We ran ωB97M-V//ωB97X-D3(BJ) on gaseous Sb(NCO)3 (name: tris(isocyanato)antimony) and found that its Sb 5p weight in the excess-electron MO of the relaxed anion is 79 %, its N 2p weight in the excess-electron MO of the relaxed anion is 9 %, its O 2p weight in the excess-electron MO of the relaxed anion is 7 %, its C 2p weight in the excess-electron MO of the relaxed anion is 5 % and its r.m.s. radius of the attached electron's orbital in the geometry-optimised anion is 2.1 Å.